RPBE//rev-vdW-DF2 run on Ru(C2H5)Cp(CO)2 adsorbed on Ru(10-15) precovered with 8.9 CO per nm², 1.69 nm² cell (remark: the same calculation in rev-vdW-DF2 missed its lab check on clean surfaces; it binds differently on the clean surface) finished: change in adsorption energy from the clean surface (positive if weaker) = 2.71 eV
optB88-vdW//rev-vdW-DF2 run on (CH₃)₂NNH₂ on Ir(111) at an initial Cp coverage of 1.9 nm⁻², A = 1.61 nm² (remark: the same calculation in rev-vdW-DF2 missed its lab check on clean surfaces; the layer has a lower arrangement that the search missed; the clean surface's cell may differ in width) finished: change in adsorption energy from the clean surface (positive if weaker) = 0.40 eV
optB88-vdW//rev-vdW-DF2 run on Mo(acac)3 adsorbate on the (110) face of Mo bearing an adlayer of 24.0 boron atoms per square nanometer, 1.75 nm² cell, acac: acetylacetonate (remark: the same calculation in rev-vdW-DF2 missed its lab check on clean surfaces; the search may have missed a lower arrangement of the layer; it binds differently on the clean surface) finished: change in adsorption energy from the clean surface (positive if weaker) = 4.19 eV
rev-vdW-DF2 run on OH on the (111) face of rhodium precovered by N,N′-dimethylacetamidinate at 2.5 per nm², 1.57 nm² cell, Me-amd: N,N'-dimethylacetamidinate (remark: this method missed its lab check on clean surfaces; the clean surface's cell may differ in width) finished: change in adsorption energy from the clean surface (positive if weaker) = -0.04 eV